DFT results

Task: estimate the LAK result for interstitial N in a stack of amorphous HfO2 between TiN(111) electrodes with 5.2 more O per nm² (1.6 Å from the electrode's outer plane at interface 1, 8.6×10¹³ per cm²) (remark: one site in one model; the defect moves or rebonds away from this site; includes a wider rearrangement of the stack; not checked against measurements).
Answer: formation energy with E$_F$ at the electrode Fermi level, relative to N$_2$ molecules -3.91 eV